Computed values

formula, space group, theory, remark, result, observed
film of InSb(110) on SrN2O6(110), -, r²SCAN+rVV10 with HSE06 band edges, -, valence offset (film less substrate) 4.78 eV; conduction offset (film less substrate) -0.912 eV, -
film of YSe(100) on InGaO3(11-20), -, r²SCAN+rVV10, this method failed a lab check: work of separation, work of separation 2.24 J/m², -
film of AlB2(10-11) on BaAgSb(11-20), -, r²SCAN+rVV10, -, shortest distance across 2.23 Å; interface dipole 1.45 eV, -
film of Sn(101) on RbLuO2(0001), -, r²SCAN+rVV10, this method failed a lab check: work of separation, work of separation 0.364 J/m², -
monolayer GeH stacked on monolayer WSe2, -, HSE06 with r²SCAN's spin-orbit shift, -, calculated lower sheet's gap 1.72 eV; calculated upper sheet's gap 1.95 eV, -
film of RbLaSe2(0001) on SrMg2As2(0001), -, r²SCAN+rVV10 with HSE06 band edges, -, valence offset (film less substrate) -0.967 eV; conduction offset (film less substrate) 0.0451 eV, -
film of Be(10-10) on TiSi(210), -, r²SCAN+rVV10, -, work of separation 2.64 J/m²; shortest distance across 2.08 Å; contact potential -0.0200 eV, -
"SrZrO3–PbSnO3 heterointerface, coherently strained to (001)-oriented PbSnO3", -, a dielectric-dependent hybrid + spin-orbit coupling, -, hole barrier from the first layer into the second -1.04 eV; calculated first layer's gap 5.91 eV; calculated second layer's gap 3.00 eV, -
P-3m1 Hf2N2S(0001) on Pnma SrGd2O4(100), -, r²SCAN+rVV10, -, work of separation 1.15 J/m²; shortest distance across 1.99 Å; interface dipole 2.95 eV, -
film of AuI(001) on BaSnO3(100), -, r²SCAN+rVV10, -, work of separation 0.494 J/m²; shortest distance across 2.80 Å; interface dipole 1.39 eV, -
"film of CrSb(10-11) on hexagonal BN(0001), fit 2", -, r²SCAN+rVV10, -, shortest distance across 2.33 Å; interface dipole 0.845 eV, -
Au(111) on top of BaO(001), -, r²SCAN+rVV10 with HSE06 band edges, -, electron barrier 2.64 eV, -
film of RuO2(101) on monoclinic ZrO2(110), -, r²SCAN+rVV10, this method failed a lab check: work of separation, work of separation 1.37 J/m², -
film of Ti2AlC(0001) on CaCd2P2(10-11), -, r²SCAN+rVV10, -, shortest distance across 2.39 Å; interface dipole 1.38 eV, -
"film of CsH(100) on RbO(001), fit 2", -, r²SCAN+rVV10, -, work of separation 0.121 J/m²; shortest distance across 2.95 Å; interface dipole -0.469 eV, -
film of Te(10-10) on BaSe3(100), -, r²SCAN+rVV10 with HSE06 band edges, -, valence offset (film less substrate) 1.11 eV; conduction offset (film less substrate) -0.331 eV, -
MnFeGa, P63/mmc, r2SCAN, -, strain at the best simple match to Si(001) 12.6 %, -
Im-3m Li(100) on Pm-3m TiRe(100), -, r²SCAN+rVV10, -, work of separation 2.73 J/m²; shortest distance across 2.63 Å; contact potential -1.65 eV, -
quartz-type aluminum arsenate, -, r²SCAN+rVV10, -, shear modulus 27 GPa; Young's modulus 65 GPa, -
Au(111) on Ta2C(01−12) (anti-CdI2 structure), -, r²SCAN+rVV10, -, work of separation 3.46 J/m²; work of adhesion (at most twice the metal's surface energy) 2.45 J/m²; contact angle 0 degrees; spacing 1.84 Å, -
film of Nb(100) on BaTe(100), -, r²SCAN+rVV10, this method failed a lab check: work of separation, work of separation 1.05 J/m², -
LiPd4Zn8(101) slab, I4/mmm, r2SCAN, -, surface energy 1.18 J/m2, -
film of α-W(100) on CaSO4(010), -, r²SCAN+rVV10 with HSE06 band edges, this method failed a lab check: a barrier's change between two metals on one substrate, electron barrier 2.48 eV; hole barrier 5.74 eV, -
P6/mmm YSi2(10-10) on I4/mmm Ba2SnO4(001), -, r²SCAN+rVV10, this method failed a lab check: work of separation, work of separation 0.654 J/m², -
R-3m CdCl2(0001) on P63/mmc BN(0001), -, r²SCAN+rVV10, -, work of separation 0.257 J/m²; shortest distance across 3.38 Å; interface dipole 0.129 eV, -
film of Na2O(111) on WSe2(0001), -, r²SCAN+rVV10 with HSE06 band edges, -, valence offset (film less substrate) 0.294 eV; conduction offset (film less substrate) 2.47 eV, -
film of Ag(100) on SrBi2O4(100), -, r²SCAN+rVV10, this method failed a lab check: work of separation, work of separation 0.548 J/m², -
film of CaAl4O7(110) on SnO(001), -, r²SCAN+rVV10, -, work of separation 0.594 J/m²; shortest distance across 2.17 Å; interface dipole -0.267 eV, -
Fm-3m KBr(100) on P4/nmm ThOTe(001), -, r²SCAN+rVV10, -, work of separation 0.188 J/m²; shortest distance across 3.70 Å; interface dipole -0.224 eV, -
film of TmAu(111) on GeS(100), -, r²SCAN+rVV10 with HSE06 band edges, this method failed a lab check: a barrier's change between two metals on one substrate; 4f levels left out, electron barrier 0.785 eV; hole barrier 0.904 eV, -
film of LaScO3(001) on InGaAs2(112) [zincblende (110)], -, r²SCAN+rVV10, -, work of separation 1.32 J/m²; shortest distance across 1.91 Å; interface dipole -1.71 eV, -
Ge(110) covered by Ti, -, r²SCAN with HSE06 band edges, -, electron barrier 0.526 eV; hole barrier 0.126 eV, Ti on Ge: Schottky barrier for electrons = 0.56 eV (n-type)